Crystal	Space group	Method	Remark	Enthalpy of mixing ΔH$_{mix}$ from the Pbcm end members WO$_3$ and MoO$_3$ [meV atom⁻¹]
MoWO6	Pma2	HSE06	doubtful: the cell and its end members may not have kept one structure	4.571